Calculated properties

| Formula | Space group | Functional | Remark | Formation enthalpy [eV per atom] | experiment |
|---|---|---|---|---|---|
| AuAgRu4Y6 | I4/mmm, tetragonal | WC | - | -0.46 | - |
| CaGa3 | Pm-3m | PBEsol+D3(BJ) | - | -0.40 | - |
| InGa2P3 | C2221 | PBEsol | - | -0.33 | - |
| Ba2Ga4TeSe7 | Pm | PBEsol | - | -1.04 | - |
| Bi2AgK2Rb3 | R-3m, rhombohedral | PET-OMAD-S+D3(BJ) (machine-learned potential) | - | -0.36 | - |
| ordered In0.6Al0.4P0.2Sb0.8 | R3m, rhombohedral | r2SCAN+SOC | - | -0.27 | - |
| MgGeSe2 | P-3m1, trigonal | PET-OMAD-S (machine-learned potential) | - | -0.69 | - |
| TaCu3Se2Te2 | Cmm2, orthorhombic | HSE06 | doubtful: it includes the strain energy of another functional's geometry | -0.53 | - |
| ordered SrBr0.25Cl1.75 | P-43m, cubic | r²SCAN | - | -2.79 | - |
| ThLaSe4Cl4 | C2, monoclinic | r²SCAN | doubtful: it includes the strain energy of another functional's geometry | -1.83 | - |
| V3Si | Pm-3m, cubic | r²SCAN | - | -0.37 | V3Si (Pm-3n): formation enthalpy = -36 kcal/mol (298 K) |
| tetragonal zircon VBiO4 | - | r2SCAN+D3(BJ)-ATM | - | -2.13 | - |